- Al1 Ir1 (Pm3̄m, no. 221), suspended 0.98 nm diameter [110]-oriented nanowire, 24 atoms per repeat, as Al12Ir12, 300 K, current along the wire: PBEsol on rescaled r2SCAN geometries (remark: not checked against measurements) ballistic conductance (Fermi level shifted by -0.2 eV) 7.32 G₀, ballistic conductance (Fermi level shifted by -0.1 eV) 6.24 G₀, ballistic conductance (Fermi level shifted by +0.1 eV) 9.05 G₀, ballistic conductance (Fermi level shifted by +0.2 eV) 7.24 G₀
- gold (Fm3̄m, no. 225), suspended 0.48 nm diameter [110]-oriented nanowire, 3 atoms per repeat, 300 K, current along the wire: PBEsol on rescaled r2SCAN geometries (remark: not checked against measurements) ballistic conductance (Fermi level shifted by -0.2 eV) 2.96 G₀, ballistic conductance (Fermi level shifted by -0.1 eV) 3.00 G₀, ballistic conductance (Fermi level shifted by +0.1 eV) 3.00 G₀, ballistic conductance (Fermi level shifted by +0.2 eV) 3.01 G₀